Calculations on Fm-3m SrS(100) on R-3m KSmS2(10-14) with r2SCAN+rVV10 yield an interface separation energy of 1.06 J/m2, a shortest interatomic distance across the interface of 2.87 Å and an interfacial dipole shift of -0.359 eV.
With r2SCAN+rVV10 with HSE06 band edges, we obtain for R-3m RbHoS2(10-14) on I-42d CuInSe2(110) (remark: 4f levels left out) a valence band offset E_v(film) − E_v(substrate) of -1.10 eV and a conduction band offset E_c(film) − E_c(substrate) of 1.31 eV.
With r2SCAN+rVV10, we obtain for bilayer ZrTe (remark: this method failed a lab check: work of separation) a separation work of 0.489 J/m2.
With r2SCAN+rVV10, we obtain for P63/mmc WS2(0001) on I4/mmm Sr2TiO4(001) an interface separation energy of 0.429 J/m2, a shortest interatomic distance across the interface of 3.22 Å and an interfacial dipole shift of 0.489 eV.